First-principles data

compound	symmetry	system	functional	remark	result
low-density a-SiO<sub>2</sub>	-	one Xe atom, at one cell's lowest site, centred 3.75 Å from the nearest atom of the undisturbed glass, closest contact Xe to O 3.76 Å	rev-vdW-DF2 on r2SCAN+rVV10 geometries	not checked against measurements; the glass is a bond-switching model	energy of solution from the gas phase (negative if energetically favourable) -0.31 eV
an extra Cu atom in amorphous GeSe	-	charge 0, mean over cells' lowest sites	r2SCAN+rVV10 on r2SCAN geometries	not checked against measurements; a learned potential made the glass; charge or spin leaves the guest in some cells; an electronic state is unsure	formation energy with μ_Cu = E(bulk Cu) 0.11 eV; insertion energy relative to an isolated Cu atom -4.02 eV
Ir	Fm-3m	Li<sub>Ir</sub>	RPBE on r2SCAN geometries	not checked against measurements	heat of solution of Li from bulk lithium -0.46 eV
WSi<sub>2</sub>	I4/mmm	Li<sub>Si</sub>, rich limits set by the pure elements or spontaneous vacancies, ignoring other compounds	DFT-r2SCAN	not checked against measurements; may not be converged with the cell's size	solution energy of Li under W-rich conditions, relative to bulk Li 0.22 eV; solution energy of Li under Si-rich conditions, relative to bulk Li 0.69 eV
WN	Pm-3m	Au<sub>W</sub>	optB86b-vdW on r2SCAN geometries	not checked against measurements	solution energy of Au relative to bulk Au and bulk W 5.10 eV
NiSi	Pnma	Al<sub>Si</sub>	RPBE on r2SCAN geometries	not checked against measurements	solution energy of Al relative to bulk Al and bulk Si -0.18 eV
TiSi<sub>2</sub>	Fddd	Zn<sub>Si</sub>	RPBE on r2SCAN geometries	not checked against measurements	solution energy of Zn relative to bulk Zn and bulk Si 1.06 eV
Ru2Al3	I4/mmm	interstitial O, most stable site, O taken from O2 gas	PBEsol on rescaled r2SCAN geometries	not checked against measurements	solution energy without ZPE correction -1.24 eV; solution energy including r2SCAN zero-point energy -1.19 eV
Rh	Fm-3m	B trapped at a vacancy, B next to 5 Rh, including the vacancy's formation, B taken from B2H6 with release of H2	RPBE on rescaled r2SCAN geometries	not checked against measurements	solution energy without ZPE correction 1.10 eV; solution energy including r2SCAN zero-point energy 0.75 eV
organosilicate glass (SiCOH) in porous form (methyl:Si = 2:3, cell formula Si<sub>27</sub>C<sub>18</sub>O<sub>45</sub>H<sub>54</sub>)	-	one H2O molecule, at one cell's lowest site, centred 2.43 Å from the nearest atom of the undisturbed glass, closest contact H to O 1.93 Å	r2SCAN+rVV10	not checked against measurements; the glass is a bond-switching model	energy of solution from the gas phase (negative if energetically favourable) -0.53 eV; vibrational zero-point contribution to the solution energy E<sub>sol</sub> 0.09 eV
amorphous Al<sub>3</sub>O<sub>3</sub>N with one added Ru atom	-	charge +1, Fermi level at mid-gap, mean over cells' lowest sites	HSE06 on r2SCAN geometries	not checked against measurements; a learned potential made the glass	insertion energy relative to an isolated Ru atom -2.26 eV
Si<sub>3</sub>N<sub>4</sub> glass	-	one Kr atom, at one cell's lowest site, centred 2.64 Å from the nearest atom of the undisturbed glass, closest contact Kr to N 2.82 Å	PBE0-D3(BJ) on r2SCAN+rVV10 geometries	not checked against measurements; a learned potential made the glass	energy of solution from the gas phase (negative if energetically favourable) 1.47 eV
RuTi	Pm-3m	H<sub>i</sub>, most stable site, H next to 2 Ru and 2 Ti, H taken from H2 gas	RPBE on rescaled r2SCAN geometries	not checked against measurements	solution energy without ZPE correction 0.61 eV; solution energy including r2SCAN zero-point energy 0.71 eV
CoAl	Pm-3m	boron trapped by the aluminum vacancy, B next to 8 Co and 6 Al, including the vacancy's formation, B taken from α-rhombohedral B, removed Al referred to the pure element	RPBE on rescaled r2SCAN geometries	not checked against measurements; run without spin, though r2SCAN would give the crystal moments	solution energy without ZPE correction 2.04 eV
Cu	Fm-3m	O<sub>i</sub>, most stable site, O next to 6 Cu, O taken from O2 gas	DFT-r2SCAN	this method missed its lab check on heats of solution	solution energy without ZPE correction 0.07 eV; solution energy E<sub>sol</sub> including zero-point energy 0.09 eV
amorphous HfSiO4	-	one N2 molecule, at one cell's lowest site, centred 2.59 Å from the nearest atom of the undisturbed glass, closest contact N to O 2.65 Å	r2SCAN on r2SCAN+rVV10 geometries	not checked against measurements; a learned potential made the glass	energy of solution from the gas phase (negative if energetically favourable) 0.27 eV
TiAlN<sub>2</sub>	I4<sub>1</sub>/amd	Co<sub>Ti</sub>, an ordered alloy	PBEsol on r2SCAN geometries	not checked against measurements	solution energy of Co relative to bulk Co and bulk Ti 3.90 eV
an extra Ru atom in hydrogenated amorphous silicon nitride (SiN:H) with 20% H	-	charge +3, Fermi level at mid-gap, mean over cells' lowest sites	HSE06 on r2SCAN geometries	not checked against measurements; the glass is a bond-switching model; charge or spin leaves the guest in some cells; an electronic state is unsure; the guest binds to a flaw of the glass in some cells; this method may prefer other sites	insertion energy relative to an isolated Ru atom 0.59 eV
TiTaN<sub>2</sub>	I4<sub>1</sub>/amd	Cu<sub>Ta</sub>, an ordered alloy	optB86b-vdW on r2SCAN geometries	not checked against measurements	solution energy of Cu relative to bulk Cu and bulk Ta 2.69 eV
OsAl	Pm-3m	carbon trapped by the osmium vacancy, C next to 2 Al and 3 Os, including the vacancy's formation, C taken from CH4 with release of H2, removed Os referred to the pure element	r2SCAN+rVV10 on rescaled r2SCAN geometries	not checked against measurements	solution energy without ZPE correction 4.18 eV; solution energy including r2SCAN zero-point energy 3.64 eV
Al<sub>3</sub>Sc	Pm-3m	W<sub>Sc</sub>, rich limits set by the pure elements or spontaneous vacancies, ignoring other compounds	optB86b-vdW on r2SCAN geometries	not checked against measurements	solution energy of W under Al-rich conditions, relative to bulk W 0.45 eV; solution energy of W under Sc-rich conditions, relative to bulk W 2.36 eV
IrAl	Pm-3m	phosphorus trapped by the aluminum vacancy, P next to 8 Ir and 6 Al, including the vacancy's formation, P taken from P2 gas, removed Al referred to the pure element	DFT-r2SCAN	not checked against measurements; the real crystal is probably full of vacancies, unlike this ideal one	solution energy without ZPE correction 3.00 eV; solution energy E<sub>sol</sub> including zero-point energy 3.01 eV
a-SiOₓ (x = 1.5, Si<sub>44</sub>O<sub>66</sub> model)	-	one H2 molecule, at one cell's lowest site, centred 2.94 Å from the nearest atom of the undisturbed glass, closest contact H to O 2.70 Å	PBE0-D3(BJ) on r2SCAN+rVV10 geometries	not checked against measurements; the glass is a bond-switching model	energy of solution from the gas phase (negative if energetically favourable) -0.17 eV
organosilicate glass (SiCOH) with one methyl group to three Si (modelled as Si30C10O55H30)	-	one HF molecule, at one cell's lowest site, centred 2.65 Å from the nearest atom of the undisturbed glass, closest contact H to O 1.70 Å	rev-vdW-DF2 on r2SCAN+rVV10 geometries	not checked against measurements; the glass is a bond-switching model	energy of solution from the gas phase (negative if energetically favourable) -0.52 eV
Hf	P6<sub>3</sub>/mmc	H<sub>i</sub>, most stable site, H taken from H2 gas	r2SCAN+rVV10 on rescaled r2SCAN geometries	-	solution energy without ZPE correction -0.47 eV; solution energy including r2SCAN zero-point energy -0.38 eV
an extra La atom in amorphous SiBCN with 8% H	-	charge +1, Fermi level at mid-gap, mean over cells' lowest sites	PBEsol on r2SCAN geometries	not checked against measurements; the glass is a bond-switching model; the guest binds to a flaw of the glass in some cells; the glass settled further in some cells; this method may prefer other sites	formation energy with μ_La = E(bulk La) -3.18 eV; insertion energy relative to an isolated La atom -7.92 eV
an extra Mo atom in amorphous Al2O3	-	charge +4, Fermi level at mid-gap, mean over cells' lowest sites	DD-PBE0 on r2SCAN geometries	not checked against measurements; a learned potential made the glass	insertion energy relative to an isolated Mo atom -3.63 eV
amorphous organosilicate dielectric (SiCOH) with a CH<sub>2</sub> bridge fraction of 0.25 (model composition Si<sub>32</sub>C<sub>16</sub>O<sub>48</sub>H<sub>32</sub>)	-	one Kr atom, at one cell's lowest site, centred 2.74 Å from the nearest atom of the undisturbed glass, closest contact Kr to H 2.86 Å	rev-vdW-DF2 on r2SCAN+rVV10 geometries	not checked against measurements; the glass is a bond-switching model	energy of solution from the gas phase (negative if energetically favourable) -0.23 eV
interstitial Cd in fluorinated silica glass (SiOF) containing 7% F	-	charge +2, Fermi level at mid-gap, mean over cells' lowest sites	DFT-r2SCAN	not checked against measurements; the glass is a bond-switching model	formation energy with μ_Cd = E(bulk Cd) 3.09 eV; insertion energy relative to an isolated Cd atom 2.02 eV
AuAl<sub>2</sub>	Fm-3m	hydrogen trapped by the gold vacancy, H next to 4 Al, including the vacancy's formation, H taken from H2 gas, removed Au referred to the pure element	RPBE on rescaled r2SCAN geometries	not checked against measurements	solution energy without ZPE correction 2.95 eV; solution energy including r2SCAN zero-point energy 2.91 eV
amorphous AlN	-	one H2 molecule, at one cell's lowest site, centred 2.37 Å from the nearest atom of the undisturbed glass, closest contact H to N 2.21 Å	PBE0-D3(BJ) on r2SCAN+rVV10 geometries	not checked against measurements; a learned potential made the glass; for the intact gas, which may also react with the glass	energy of solution from the gas phase (negative if energetically favourable) 0.00 eV
W2C	P-31m	Ag on C's site, the lowest of the inequivalent sites	optB86b-vdW on r2SCAN geometries	not checked against measurements	dissolution energy of Ag with bulk Ag and diamond as reference states 6.02 eV